Computed values

LAK on r²SCAN geometries gives Zn2SnO4 (P4122) with Ta at 1.5×10²¹ cm⁻³ on 6.25% of Zn sites (periodic array of neutral dopants, site beside 6 O, at the undoped r2SCAN lattice, site symmetry 1, no spin-orbit coupling) (remark: not checked against measurements; its carriers are neither clearly free nor bound) a computed Ē_IB,maj − E_VBM of the lowest in-gap impurity band of 0.11 eV, a computed onset of the lowest majority-spin impurity band in the gap relative to E_VBM of 0.00 eV, a computed upper edge of the lowest majority-spin in-gap impurity band above the VBM of 0.21 eV, a filling of the lowest majority-spin dopant-induced band inside the gap of 100 %, a Ta character of the lowest majority spin in-gap impurity band of 1 % and a share on Ta's neighbours of the lowest majority-spin impurity band in the gap of 7 %. TASK on r²SCAN geometries gives β-Ga2O3 (C2/m) with substitutional Mn_Ga at a concentration of 1.6×10²¹ cm⁻³ (4.17% of Ga sites) (periodic array of neutral dopants, site beside 6 O, at the undoped r2SCAN lattice, site symmetry m, no spin-orbit coupling) (remark: not checked against measurements; another form is close in energy, and other methods may prefer it) a computed Ē_IB,maj − E_VBM of the lowest in-gap impurity band of 0.05 eV, a computed onset of the lowest majority-spin impurity band in the gap relative to E_VBM of 0.00 eV, a computed upper edge of the lowest majority-spin in-gap impurity band above the VBM of 0.080 eV, a filling of the lowest majority-spin dopant-induced band inside the gap of 100 %, a Mn character of the lowest majority spin in-gap impurity band of 25 % and a share on Mn's neighbours of the lowest majority-spin impurity band in the gap of 34 %.